DFT results

aqueous cleavage of the Si-Si bond of Si(OH)₃-SiH₂BH₃⁻ (a cluster model of boron-doped silicon) by OH⁻, 3 additional explicit water molecules, 1 M etchant, associative mechanism / ωB97M-V/SMD//B3LYP-D4 (remark: this method missed its lab check; continuum solvation is poor at so high a charge) / electronic energy of the pre-reaction complex with respect to the separated reactants -75.9 kJ mol⁻¹ / electronic energy of the first saddle point (Si–O bond formation) measured from the separated reactants -28.1 kJ mol⁻¹ / electronic energy of the intermediate adduct with respect to the isolated reactants -49.5 kJ mol⁻¹ / electronic energy of transition state 2 with respect to the isolated reactants, Si-Si cleavage and H transfer -0.1 kJ mol⁻¹ / electronic energy ΔE of the product complex referenced to the free reactants -189.9 kJ mol⁻¹
aqueous cleavage of the Si-O bond of Si-OH at a corner of the cage Si4O6, whose other corners bear H (a cluster model of SiO2) by acid hydrolysis with H3O⁺, 3 additional explicit water molecules, 1 M etchant, associative mechanism / ωB97M-V/SMD//B3LYP-D4 (remark: this method missed its lab check; probably too high, as the hydronium must stay beside the bond) / electronic energy of the pre-reaction complex with respect to the separated reactants -33.6 kJ mol⁻¹ / electronic energy of the first saddle point (Si–O bond formation) measured from the separated reactants -2.4 kJ mol⁻¹ / electronic energy of formation of the first intermediate (adduct) from the isolated reactants -9.0 kJ mol⁻¹ / TS2 electronic energy (H transfer, vs. free reactants) 7.9 kJ mol⁻¹ / ΔE_elec of INT2 (adduct) vs. separated reactants 5.1 kJ mol⁻¹ / electronic energy of TS3 (H transfer) relative to the separated reactants 12.0 kJ mol⁻¹